First-principles data

Q: What does optB88-vdW//r2SCAN+rVV10 give for tetrakis(dimethylamido)hafnium adsorbed on a full inhibitor layer of pivalic acid (bound by tBuCOOH → C5H9O2* + ½ H2; 3.4 per nm²) on clean Cu(111) (surface cell area 1.48 nm²) (remark: not checked against measurements)?
A: The adsorption energy of the intact molecule, negative when bound is -0.80 eV.

Task: estimate the HSE06 on r2SCAN+rVV10 geometries result for tetragonal P42/nmc ZrO2 with Sc substituting 6.25% of the cation sites and charge-compensating vacancies on 1.56% of the O sites (film constrained in plane to the (111) net of the polar phase, biaxially strained by +2%, own lowest-energy orientation, alloy modeled by one Zr30Sc2O63 SQS) (remark: not checked against measurements; the tetragonal cell is distorted, and is tetragonal only on average).
Answer: computed band gap (counting any defect levels) 5.43 eV